Computed values

formula	case	method	remark	⁷¹Ga quadrupole coupling constant (C_Q) [MHz]	electric field gradient asymmetry parameter
glassy InGaZnO4	Ga atom (neighbours O at 1.87, 1.89, 2.05 and 2.12 Å; H at 1.56 Å; nearest metal Zn at 2.89 Å; 1.56 Å from the defect) at an O vacancy holding one H (charge -1; as H on metal; the missing O was bonded to 1 In and 3 Ga; nearest metals Ga at 2.0 Å, Ga at 2.2 Å, Ga at 2.5 Å, In at 2.5 Å and In at 2.9 Å)	r²SCAN	such values missed their lab check; a learned potential made the glass; metals trap two of the electrons, and in HSE06 such forms are almost never as stable as charge +1	-27.6	0.60